Computed values

Calculations on Cl on O's site next to a vacancy of Al in alpha-Al2O3 in R-3c (charge -2) with r²SCAN (remark: such values missed their lab check, which had only other elements) yield an initial-state Al 2p binding-energy shift from the perfect crystal (one atom 2.4 Å from the defect's centre) of -0.69 eV, an initial-state Al 2p binding-energy shift from the perfect crystal (one atom 2.7 Å from the defect's centre) of -0.52 eV, an initial-state Al 2p binding-energy shift from the perfect crystal (one atom 2.8 Å from the defect's centre) of -1.14 eV, an initial-state Al 2p binding-energy shift from the perfect crystal (one atom 2.9 Å from the defect's centre, the lower in value of 2 sorts there) of -1.44 eV, an initial-state Al 2p binding-energy shift from the perfect crystal (one atom 2.9 Å from the defect's centre, the higher in value of 2 sorts there) of -0.32 eV and an initial-state Al 2p binding-energy shift from the perfect crystal (one atom 3.3 Å from the defect's centre) of -1.23 eV.